DFT results

| formula | case | theory | remark | overall reaction energy per atom removed [eV] |
|---|---|---|---|---|
| F-terminated β-Ga2O3(010) (11.6 F/nm²) | reaction Ga* + 3 F* + Hdmae(g) → Ga vacancy + GaF2(dmae)(g) + HF(g) (dmae = 2-dimethylaminoethoxide) at a top Ga atom (originally bonded to 3 F and 2 O), 1.37 nm² cell | r²SCAN+rVV10 | this method missed its lab check on which materials etch; the surface is metastable, as it has a lower form | 3.87 |
| LiF(100) | reaction Li* + F* + pyridine(g) → Li vacancy + LiF(py)(g) (py = pyridine) at a top Li atom (originally bonded to 5 F), 1.18 nm² cell | ωB97M-V//r²SCAN+rVV10 | not checked against measurements | 3.11 |